At the HSE06 at r2SCAN's lattice level, a vacancy of Si next to interstitial F in 4H-SiC (P63mc) (4H polytype, charge -1, Cs symmetry, atom: the defect's F, with 1 C as neighbours) (remark: the ground state's spin is unsure) shows an ωE (stiffest axis, all other atoms clamped) of 665 cm-1.